DFT results

Q: What does r²SCAN+rVV10 give for R-3m KPrS2(0001) on R-3m Bi2Te2Se(0001)?
A: The work of separation per unit area is 0.229 J/m², the closest atomic contact across the interface is 3.66 Å and the interfacial dipole energy is -1.54 eV.

Q: What does r²SCAN+rVV10 give for P-3m1 La2O2S(01-11) on C2/c BiVO4(11-1)?
A: The work of separation per unit area is 0.635 J/m², the closest atomic contact across the interface is 2.11 Å and the interfacial dipole energy is -0.157 eV.

Task: estimate the r²SCAN+rVV10 result for Fddd TiGe2(010) on Pm-3m ScAl3(111).
Answer: work of separation per unit area 2.21 J/m², closest atomic contact across the interface 2.48 Å and work function of TiGe2 minus that of ScAl3 0.300 eV

Q: What does r²SCAN+rVV10 give for InSb (100) covered by LiH (100)?
A: The work of separation per unit area is 0.370 J/m², the closest atomic contact across the interface is 2.05 Å and the interfacial dipole energy is -1.02 eV.

Task: estimate the r²SCAN+rVV10 result for CaMoO4 (001) covered by Nb (100) (remark: this method failed a lab check: work of separation).
Answer: work of separation per unit area 2.34 J/m²

Task: estimate the r²SCAN+rVV10 result for HfSi2 (010) covered by In (001).
Answer: work of separation per unit area 1.55 J/m², closest atomic contact across the interface 2.74 Å and work function of In minus that of HfSi2 -0.342 eV

Q: What does r²SCAN+rVV10 give for Hf2Si (211) covered by TmAu (110)?
A: The work of separation per unit area is 2.80 J/m², the closest atomic contact across the interface is 2.59 Å and the work function of TmAu minus that of Hf2Si is -0.685 eV.

Q: What does r²SCAN+rVV10 give for BaTe (100) covered by LiC (101), coincidence cell 2?
A: The work of separation per unit area is 0.346 J/m², the closest atomic contact across the interface is 2.86 Å and the interfacial dipole energy is -0.457 eV.